oxygen interstitial (O_i) in the vicinity of the monolayer WS2/a-HfO2 interface, 0.1 Å into the monolayer WS2 from interface 1, bonded to 1 S at charge 0, bonded to 1 H + 1 Hf at charge -2
functional: HSE06+D3(BJ)
remark: one site in one model; a metastable level; its depth differs with its charge; this method missed its lab check
transition level above valence band of monolayer WS2 (0/-1): 2.04 eV
transition level below conduction band of monolayer WS2 (0/-1): 0.03 eV
transition level above valence band of amorphous HfO2 (0/-1): 3.30 eV
transition level below conduction band of amorphous HfO2 (0/-1): 2.26 eV